Computed values

gallium nitride, ruthenium at an interstitial site (Ru_i), charge +1, spin 1/2, about Cs symmetry, nucleus: Ga with 4 N at 1.84 to 2.14 Å and 1 Ru at 2.28 Å, 2.28 Å from the atom with the most spin, mean of 2 alike | HSE (remark: this charge is never the stable one) | nuclear quadrupole coupling constant (NQCC) of gallium-69 -68.8 MHz | EFG asymmetry parameter η 0.36 | spin-up minus spin-down electron count in the atom's Voronoi cell 0.001 electrons | l = 0 projected spin population in the atom's PAW sphere -0.001 electrons | integrated p spin density inside the atomic PAW sphere -0.002 electrons | integrated d spin density inside the atomic PAW sphere 0.001 electrons